{"formula": "Rb2ZnCdOSe2", "sg": "Cm", "xc": "DFT-PBEsol", "direction-averaged hole mass mh (harmonic mean) [m_e]": 0.552, "modulus of rigidity (Hill average) [GPa]": 15.94, "Young's modulus (Voigt–Reuss–Hill average) [GPa]": 40.22, "maximum zone-centre vibrational frequency of the computational cell [cm⁻¹]": 604.8, "mixing enthalpy with respect to C2/m Rb2Cd2OSe2 and C2/m Rb2Zn2OSe2 [meV/atom]": 7.882, "VRH Poisson's ratio": 0.261}
{"formula": "In4Al2AsPSb4", "sg": "C2", "xc": "SevenNet-l3i5 (machine-learned potential)", "volume per atom [Å3/atom]": 31.3}
{"formula": "alpha-tellurium dioxide", "sg": "P41212", "case": "+2.4% uniaxial strain along [100], other dimensions held", "xc": "DFT-r2SCAN", "static dielectric constant": 21.5, "measured": "unstrained TeO2 (P41212): static permittivity 23.4 (single crystal, 298 K)"}
{"formula": "In4AlGaN6", "sg": "Pm", "xc": "DFT-HSE06", "unit-cell edge length a [Å]": 5.892, "lattice constant b [Å]": 3.381, "c lattice constant [Å]": 8.316, "ρ [g/cc]": 6.415, "mean nearest-neighbor separation [Å]": 2.014, "interaxial angle β in the conventional cell [deg]": 90.27}
{"formula": "CoPt2Ni", "sg": "P4/mmm", "xc": "DFT-r2SCAN", "magnetic moment per atom [μB/atom]": 0.95}
{"formula": "K2SiP2", "sg": "Ibam", "xc": "r2SCAN0", "computed VBM–CBM gap [eV]": 2.84}
{"formula": "PdIn2", "sg": "I4/mcm", "xc": "rSCAN", "volume per atom [Å3/atom]": 20.6}
{"formula": "NbMnRuIr", "sg": "F-43m", "case": "+1% biaxial strain in the (111) plane, other dimensions held", "xc": "DFT-r2SCAN", "remark": "without LO-TO splitting", "highest Γ-point phonon frequency [cm⁻¹]": 231}
{"formula": "Ba3In2O6", "sg": "I4/mmm", "xc": "DFT-PBEsol", "remark": "without LO-TO splitting", "highest Γ-point phonon frequency [cm⁻¹]": 561}
{"formula": "Rb2PdF2IBr", "sg": "Pm", "xc": "r2SCAN+D3(BJ)", "effective mass of electrons [m_e]": 1.00}
{"formula": "CdCo2P2", "sg": "I4/mmm", "xc": "SevenNet-l3i5 (machine-learned potential)", "bulk modulus [GPa]": 147}
{"formula": "ScCo2Al", "sg": "Fm-3m", "xc": "DFT-r2SCAN", "frequency of the lowest Γ-point optical mode (negative values denote imaginary frequencies) [cm⁻¹]": 234.3}